Simulation summary

At the DFT (PBEsol) level, IrRu2O6 [P-3m1, #164] shows a formation enthalpy of -0.78 eV per atom.
At the DFT (PBEsol) level, C6H3I2NO3 [P-1, #2] (remark: doubtful: it includes the strain energy of another functional's geometry) shows a formation enthalpy of -0.15 eV per atom.
At the DFT (PBEsol) level, AuRh6Cr [P4/mmm, #123] shows a formation enthalpy of -0.01 eV per atom.
According to WC, tetragonal TiSnO3 has a formation enthalpy of -2.36 eV per atom.